trigonal LiNiSSe [P3m1] by DFT (PBEsol) => formation energy from the elements -0.65 eV atom⁻¹
L12 Au3Ag by DFT (r2SCAN) => formation energy from the elements -0.06 eV atom⁻¹
monoclinic Cs4P2S5 [Cm] by PET-OMat-S (machine-learned potential) => formation energy from the elements -0.90 eV atom⁻¹
rhombohedral MnCo3 [R-3m] by DFT (r2SCAN) (remark: doubtful: it includes the strain energy of another functional's geometry) => formation energy from the elements -0.07 eV atom⁻¹
trigonal NiCo5Pd2 [P3m1] by MACE-MPA-0 (machine-learned potential) => formation energy from the elements 0.06 eV atom⁻¹
trigonal BaP2V2O8 [P-3] by PBE+U => formation energy from the elements -2.73 eV atom⁻¹
rhombohedral Mg3InGaO6 [R3m] by MACE-MPA-0 (machine-learned potential) => formation energy from the elements -2.38 eV atom⁻¹
tetragonal PdAgCu2 [P4/mmm] by DFT (PBE) => formation energy from the elements -0.04 eV atom⁻¹
trigonal PbSi5C6 [P3m1] by SevenNet-l3i5+D3(BJ) (machine-learned potential) => formation energy from the elements 0.11 eV atom⁻¹
HfMoN2 [P-3m1] by DFT (PBE) => formation energy from the elements -0.86 eV atom⁻¹
rhombohedral PrY [R-3m] by PET-OMat-S (machine-learned potential) (remark: not the ground state) => formation energy from the elements 0.00 eV atom⁻¹
orthorhombic HfNbO4 [Cmmm] by MACE-MPA-0 (machine-learned potential) => formation energy from the elements -3.10 eV atom⁻¹
rhombohedral Ga3BSb4 [R3m] by DFT-LDA => formation energy from the elements 0.12 eV atom⁻¹
orthorhombic ZrVBi3Sb [Pnnm] by DFT (PBE) => formation energy from the elements -0.07 eV atom⁻¹
hexagonal Ru3Co [P-6m2] by MACE-MPA-0 (machine-learned potential) => formation energy from the elements 0.09 eV atom⁻¹
orthorhombic Ru2CoRh [Pmm2] by PET-OMat-S (machine-learned potential) (remark: not the ground state) => formation energy from the elements 0.08 eV atom⁻¹
monoclinic LaYTa2O8 [C2] by revPBE (remark: doubtful: it includes the strain energy of another functional's geometry) => formation energy from the elements -3.18 eV atom⁻¹
antiperovskite Li3OBr [Pm-3m] by PBE+D3 => formation energy from the elements -1.88 eV atom⁻¹
InGaNSb [Pm] by DFT (PBE) (remark: doubtful: it includes the strain energy of another functional's geometry) => formation energy from the elements 0.16 eV atom⁻¹
AuAlTeSe [Pmm2] by PBE+D3(BJ) => formation energy from the elements -0.21 eV atom⁻¹
TaCu [Pm-3m] by revPBE => formation energy from the elements 0.20 eV atom⁻¹
tetragonal SnMgO2 [P4mm] by SevenNet-l3i5 (machine-learned potential) (remark: doubtful: it includes the strain energy of another functional's geometry) => formation energy from the elements -1.75 eV atom⁻¹
fluorite-type Al2Cu [Fm-3m] by DFT (r2SCAN) (remark: doubtful: it includes the strain energy of another functional's geometry) => formation energy from the elements -0.20 eV atom⁻¹ [experiment: Al2Cu (θ, I4/mcm): formation enthalpy -40.2 kJ/mol]
LiMgF3 [Cmcm] by DFT (PBE) => formation energy from the elements -3.23 eV atom⁻¹